First-principles data

compound & space group & case & functional & remark & initial-state part of the Sr 3d shift (relative to Sr on La's site at charge -1) [eV] \\
\hline
hexagonal La2O3 & P-3m1 & Hf on La's site next to Sr on La's site, charge -2, on the O site with 4 La at 2.37 to 2.45 Å, atom: Sr with 7 O at 2.42 to 3.01 Å, part of the defect & r2SCAN ΔSCF & such values missed their lab check, which had only other elements & 0.14 \\